Computed values

Crystal; System; Theory; Remark; Result
pristine Al(111); "C atom (in CO; bonded to O, and to Al of the surface) of the adsorbed product of the step Ni(CO)4 → Ni(CO)3* + CO*, adsorption density 0.91 nm⁻²"; PBEsol ΔSCF on r2SCAN+rVV10 geometries; "its lab check passed, but had no case like this; the product may have lower forms"; core-level C 1s binding energy (from the Fermi level, calibrated to one measured line) 285.77 eV
clean rutile-TiO2(110) slab; "C atom (in C5HF6O2; bonded to 3 F and C; one of 2 alike) of reacted hexafluoroacetylacetone (enol) (split into C5HF6O2 (on Ti) and H (on O)), adsorption density 0.87 nm⁻²"; PBEsol ΔSCF on r2SCAN+rVV10 geometries; "its lab check passed, but had no case like this; other products may be lower"; core-level C 1s binding energy (from the vacuum level of the adsorbate-free surface, calibrated to one measured line) 297.63 eV
hydroxylated monoclinic HfO2(-111), with 2.3 terminal OH and 2.3 bridging OH per nm²; "C atom (bonded to 3 H and C; 1.9 Å above the adsorbate-free surface's top heavy atom; one of 7 alike) of intact adsorbed Hf(NEt2)4, coverage 0.57 per nm²"; PBEsol ΔSCF on r2SCAN+rVV10 geometries; "its lab check passed, but had no case like this; at best metastable, as a reacted form is lower"; core-level C 1s binding energy (from the vacuum level of the adsorbate-free surface, calibrated to one measured line) 289.21 eV
β-Si3N4(0001) with 6.0 NH2 and 6.0 NH per nm²; "C atom (in a molecule with no bond to the surface; bonded to 3 H and C; one of 6 alike) of intact adsorbed 2,2,6,6-tetramethyl-3,5-heptanedione (enol), coverage 0.67 per nm²"; PBEsol ΔSCF on r2SCAN+rVV10 geometries; its lab check passed, but had no case like this; core-level C 1s binding energy (from the vacuum level of the adsorbate-free surface, calibrated to one measured line) 289.17 eV
clean (-111)-oriented monoclinic ZrO2 surface; "C atom (in C2H6N; bonded to 3 H and N; C-N 1.43 Å) of the adsorbed product of the step Hf(NMe2)3* → Hf(NMe2)2* + NMe2* (earlier: Hf(NMe2)4 dissociates at its bond to NMe2), adsorption density 0.75 nm⁻²"; PBEsol ΔSCF on r2SCAN+rVV10 geometries; "its lab check passed, but had no case like this; the product may have lower forms"; core-level C 1s binding energy (from the vacuum level of the adsorbate-free surface, calibrated to one measured line) 291.03 eV
silanol-terminated SiO2 (α-cristobalite, (101) face) with 4.9 single ≡Si–OH sites per nm²; "C atom (in C4H12NO3Si; bonded to 3 H and C; one of 3 alike) of the adsorbed product of the step O-SiH2(NHtBu)* + O3 → O-SiH(NHtBu)(OOOH)* (earlier: SiH2(NHtBu)2 binds at O-H and loses NHtBu as tBuNH2), adsorption density 0.61 nm⁻²"; PBEsol ΔSCF on r2SCAN+rVV10 geometries; "its lab check passed, but had no case like this; the product may have lower forms"; core-level C 1s binding energy (from the vacuum level of the adsorbate-free surface, calibrated to one measured line) 290.22 eV
pristine GaAs (110) facet; "C atom (bonded to 3 H and N; one of 8 alike) of intact adsorbed Zr(NMe2)4, adsorption density 0.74 nm⁻²"; HSE06 ΔSCF on r2SCAN+rVV10 geometries; its lab check passed, but had no case like this; core-level C 1s binding energy (from the vacuum level of the adsorbate-free surface, calibrated to one measured line) 291.06 eV
hydroxylated α-Al2O3(0001), with 15.3 bridging OH per nm²; "C atom (in a molecule with no bond to the surface; bonded to H, C and N; one of 2 alike) of intact adsorbed 1,3-dimethylimidazol-2-ylidene, coverage 0.73 per nm²"; PBEsol ΔSCF on r2SCAN+rVV10 geometries; -; core-level C 1s binding energy (from the vacuum level of the adsorbate-free surface, calibrated to one measured line) 290.69 eV
pristine MgO (100) facet; "C atom (bonded to 2 H, N and C; one of 4 alike) of intact adsorbed Hf(NEtMe)4, adsorption density 0.71 nm⁻²"; PBEsol ΔSCF on r2SCAN+rVV10 geometries; its lab check passed, but had no case like this; core-level C 1s binding energy (from the vacuum level of the adsorbate-free surface, calibrated to one measured line) 290.10 eV
AlN(10-10) surface with every topmost Al capped by one NH2 and every topmost N by one H; "C atom (bonded to 3 H and Ga; C-Ga 1.98 Å) of intact adsorbed GaMe3, adsorption density 1.08 nm⁻²"; r2SCAN ΔSCF on r2SCAN+rVV10 geometries; its lab check passed, but had no case like this; core-level C 1s binding energy (from the vacuum level of the adsorbate-free surface, calibrated to one measured line) 287.38 eV
distorted, bare (100) slab of cubic TaN; "C atom (bonded to H and 2 C, and to Ta of the surface; one of 2 alike) of intact adsorbed thiophene, adsorption density 0.65 nm⁻²"; RPBE ΔSCF on r2SCAN+rVV10 geometries; "its lab check passed, but had no case like this; the thin slab distorts; the surface is metastable, as it has a lower form; the slab is probably too thin, so it may be 0.4 eV off"; core-level C 1s binding energy (from the Fermi level, calibrated to one measured line) 284.73 eV
hydroxylated (0001) slab of wurtzite ZnO (bridging OH: 5.6 nm⁻²); "C atom (in C10H14InO4; bonded to H and 2 C; one of 2 alike) of the adsorbed product of the step O-H* + In(acac)3 → O-In(acac)2* + Hacac, adsorption density 0.92 nm⁻²"; r2SCAN ΔSCF on r2SCAN+rVV10 geometries; "its lab check passed, but had no case like this; the slab has an unscreened polarization field; the slab's own field lowers the top's lines by roughly 0.2 eV against the substrate's; the product may have lower forms"; core-level C 1s binding energy (from the vacuum level of the adsorbate-free surface, calibrated to one measured line) 287.92 eV
pristine RuAl (110) facet; "C atom (bonded to O and Co, and to 2 Ru and Al of the surface; one of 2 alike) of intact adsorbed dicobalt hexacarbonyl tert-butylacetylene, adsorption density 1.00 nm⁻²"; r2SCAN ΔSCF on r2SCAN+rVV10 geometries; "its lab check passed, but had no case like this; partly dissociated, with a bond stretched by over 18%; at best metastable, as a reacted form is lower"; core-level C 1s binding energy (from the Fermi level, calibrated to one measured line) 285.35 eV
pristine W(110); "C atom (in CH3; bonded to 3 H, and to 3 W of the surface; one of 3 alike) of the adsorbed product of the step AlMe* → Al* + Me* (earlier: AlMe3 monomer dissociates at its bond to Me, then the fragment gives Me to the face), adsorption density 0.88 nm⁻²"; PBEsol ΔSCF on r2SCAN+rVV10 geometries; "its lab check passed, but had no case like this; the product may have lower forms"; core-level C 1s binding energy (from the Fermi level, calibrated to one measured line) 284.53 eV
pristine Ru(0001); C atom (bonded to H and C, and to 3 Ru of the surface) of intact adsorbed dicobalt hexacarbonyl tert-butylacetylene, adsorption density 0.63 nm⁻²; RPBE ΔSCF on r2SCAN+rVV10 geometries; "its lab check passed, but had no case like this; partly dissociated, with a bond stretched by over 18%"; core-level C 1s binding energy (from the Fermi level, calibrated to one measured line) 284.07 eV
pristine GaN (10-10) facet; "C atom (bonded to 2 H, C and Al; one of 2 alike) of intact adsorbed AlEt3, adsorption density 1.01 nm⁻²"; r2SCAN ΔSCF on r2SCAN+rVV10 geometries; "its lab check passed, but had no case like this; at best metastable, as a reacted form is lower"; core-level C 1s binding energy (from the vacuum level of the adsorbate-free surface, calibrated to one measured line) 288.54 eV
p(2×2) asymmetric-dimer phase of clean Si0.5Ge0.5(100); "C atom (bonded to F and 2 C; one of 2 alike) of intact adsorbed hexafluorobutadiene, adsorption density 0.82 nm⁻²"; PBEsol ΔSCF on r2SCAN+rVV10 geometries; "its lab check passed, but had no case like this; one random arrangement of the alloy; less sure, as electrons probably drifted into a level that the hole pulls down"; core-level C 1s binding energy (from the vacuum level of the adsorbate-free surface, calibrated to one measured line) 291.85 eV
pristine Ta(110); "C atom (in C6H18N3Si; bonded to 3 H and N; 3.9 Å above the adsorbate-free surface's top heavy atom) of reacted SiH(NMe2)3 (split into C6H18N3Si (on Ta) and H (on Ta)), adsorption density 0.81 nm⁻²"; RPBE ΔSCF on r2SCAN+rVV10 geometries; "its lab check passed, but had no case like this; other products may be lower"; core-level C 1s binding energy (from the Fermi level, calibrated to one measured line) 285.69 eV
Si(100)-(2×1), with one Br on each dimer atom; "C atom (in CH3; bonded to 3 H, and to Si of the surface) of reacted InMe3 (split into C2H6BrIn (with Br from the slab, with no bond to the surface) and CH3 (on Si)), coverage 0.85 per nm²"; r2SCAN ΔSCF on r2SCAN+rVV10 geometries; "its lab check passed, but had no case like this; other products may be lower"; core-level C 1s binding energy (from the vacuum level of the adsorbate-free surface, calibrated to one measured line) 288.53 eV